Simulation summary

| crystal | case | functional | remark | log10 of the uptake selectivity for Cu(111) over SiOCH (ratio of rates) at 150 °C | log10 of the uptake selectivity for Cu(111) over SiOCH (ratio of rates) at 250 °C | log10 of the uptake selectivity for Cu(111) over SiOCH (ratio of rates) at 350 °C |
|---|---|---|---|---|---|---|
| bare Cu(111) versus methylated amorphous SiO2 (a model of SiOCH), with 2.8 Si-CH3 and 1.4 OH per nm² | initial uptake of RuO4 after the inhibitor 2,2,6,6-tetramethyl-3,5-heptanedione (enol) (100 Pa; a layer with a one-molecule gap in each cell wherever it stays), 10 Pa precursor partial pressure | transition-state theory on rev-vdW-DF2//r2SCAN+rVV10 (no better than guessing on published processes) | this method missed its lab check on sticking probabilities; first steps on ideal surfaces, not a film's selectivity; one patch of a glass that a learned potential made; the slab may have a lower form; this approach missed its lab check on selectivity; uptake on Cu(111) may be too high; uptake on SiOCH may be too low | 13.8 | 11.9 | 10.6 |